formula & system & functional & remark & result \\
\hline
Ga-O cleavage by aqueous HO2⁻ (O-O bond preserved) in a Ga(OH)2(H2O)-OGa(OH)2(H2O) cluster representing Ga2O3 & explicit solvation by 3 extra H2O, etchant conc. 1 M, alternate mechanism to the lowest found, via initial addition of the new ligand to the metal & r2SCAN-D4/SMD//B3LYP-D4 & this method missed its lab check; the metal has fewer neighbors than in many solids, so may react far more easily than its film; the metal may hold too few waters; ωB97M-V's barriers on metals are below measured ones; forms with a further bridge, which can be much lower, were left out & ΔG‡ at 25 °C (maximum rise in G from the reactants or any prior minimum) 35.2 kJ/mol \\
Si-H bond cleavage in SiH(GeH3)F-H (SiGe cluster model) by aqueous OH⁻ & with 3 extra explicit water molecules and 1 M etchant, via an associative route & DLPNO-CCSD(T)/CBS//B3LYP-D4 plus ωB97M-V/SMD solvation & this method missed its lab check; rough, as its top isn't a saddle & ΔG‡ at 25 °C (maximum rise in G from the reactants or any prior minimum) 57.0 kJ/mol; log₁₀(k_TST/s⁻¹) per bond (25 °C, [etchant] = 1 M) 2.8 \\